First-principles data

With HISS, we obtain for Pt₂CoFe₃ (space group #123) (remark: doubtful: it relaxed to a cell whose proportions differ from the given one's by over 8%) a lowest optical phonon at the zone centre (negative if imaginary) of 65.26 cm⁻¹.
With PBEsol+D3(BJ), we obtain for Ga₃CuP₂Te₂ (space group #115) (remark: doubtful: it includes the strain energy of another functional's geometry) a formation energy of -0.22 eV/atom.
Calculations on In₆N₂P₂SbAs (space group #1) with DFT-r2SCAN yield a lowest optical phonon at the zone centre (negative if imaginary) of 49.94 cm⁻¹.
Calculations on La₂AsSe (space group #166) with DFT-HSE06 yield a density of states within about 0.2 eV of the Fermi level of 0.338 states/eV per atom and a mean Fermi velocity of 7.499 10⁵ m/s.